{"formula": "Ta-Pd compound TaPd", "sg": "P4/nmm, no. 129", "case": "Mo substituting for Ta (Mo_Ta), 1 in 16", "xc": "r²SCAN", "density of states within about 0.4 eV of the Fermi energy [states/eV per atom]": 0.619}
{"formula": "HfNbInC (hafnium niobium indium carbide)", "sg": "P-3m1, no. 164", "case": "(11-20) face, 8.1 Å film", "xc": "PBEsol", "calculated E_g [eV]": 0.00}
{"formula": "MgVO3 (magnesium vanadium oxide)", "sg": "Cmcm, no. 63", "case": "(010) face, 15.2 Å film", "xc": "HSE12s", "largest atomic spin magnetic moment [Bohr magnetons]": 0.800}
{"formula": "Co-Au-Sn compound CoAuSn4", "case": "film, in (10-10) orientation,, about 8 Å thick ({211} on the underlying cubic axes), with In for the outermost Sn", "xc": "LDA", "remark": "doubtful: a label or description may not fit the structure that was computed", "work function [eV]": 4.35}
{"formula": "Co-Ni compound Co4Ni", "sg": "Immm, no. 71", "case": "(001) face, 12.2 Å film", "xc": "PBEsol", "work function [eV]": 4.48}
{"formula": "Nb5Ge (niobium germanide)", "sg": "Cmmm, no. 65", "case": "(010) face, 6.8 Å film", "xc": "r2SCAN+SOC", "work function [eV]": 4.97}
{"formula": "K1 Na1 Nb1 O5 Sm1 (100) surface", "sg": "P4/nmm, no. 129", "case": "5.6 Å film", "xc": "HISS", "IP [eV]": 6.60}
{"formula": "Nb-W-Mo-Co compound NbWMoCo5", "sg": "Amm2, no. 38", "case": "neutral Co monovacancy (V_Co) (site 1 of 3), 32-atom cell", "xc": "PBEsol", "average outward displacement of the defect's nearest neighbors [Å]": -0.096, "maximum host-atom displacement [Å]": 1.155}
{"formula": "Ca2CdI6 (calcium cadmium iodide)", "sg": "P-31m, no. 162", "case": "two-dimensional structure, 1 layer", "xc": "r2SCAN+rVV10", "IP [eV]": 6.98}
{"formula": "VGaO3 (vanadium gallium oxide)", "sg": "Cmcm, no. 63", "xc": "PBEsol", "remark": "not the ground state", "net magnetic moment μ [μB per atom]": 0.40}
{"formula": "tetragonal spinel GeCu2O4", "case": "Cl substituting for O (Cl_O), 1 in 16", "xc": "HSE06", "remark": "doubtful", "total spin magnetic moment of the cell [Bohr magnetons]": 0.500, "largest atomic spin magnetic moment [Bohr magnetons]": 0.758}
{"formula": "As1 H6 N1 O4", "sg": "I-42d, no. 122", "case": "W substituting for As (W_As), 1 in 4", "xc": "r²SCAN", "remark": "doubtful: the cell's symmetry or starting geometry may have kept it from a lower structure", "substitution energy E_sub [eV]": -1.49}